First-principles data

| Compound | Symmetry | System | Functional | Remark | Substitution energy [eV] |
|---|---|---|---|---|---|
| Ti₄InSiC₂ | P6̄m2, hexagonal | Ge replacing C, sublattice concentration 1/8 | PBEsol | - | 3.64 |
| G-phase MnAl₁₂ | - | Re replacing Mn, sublattice concentration 1/4 | PBEsol | - | -0.37 |
| LuH3 | P-3c1 | Zr substituting for Lu, 1 in 6 | BEEF-vdW | - | 1.10 |
| MgSc₅Zn₄ | P4/mmm, tetragonal | Zr replacing Sc (site 3 of 3), sublattice concentration 1/20 | PBEsol | - | 0.30 |
| CsCl-type ruthenium aluminide | - | Lu replacing Ru, sublattice concentration 1/16 | r2SCAN | - | 1.01 |
| Au₇AgIn₂Sn₂ | C2/m, monoclinic | Sb replacing Sn, sublattice concentration 1/4 | PBEsol | doubtful | 0.13 |
| Pb₇HgTe₈ | Pmmm, orthorhombic | Sb replacing Te (site 1 of 5), sublattice concentration 1/16 | PBEsol | - | 1.18 |
| IrRhZnAl | F4̄3m, cubic | Ni replacing Rh, sublattice concentration 1/8 | optPBE-vdW | doubtful | 0.49 |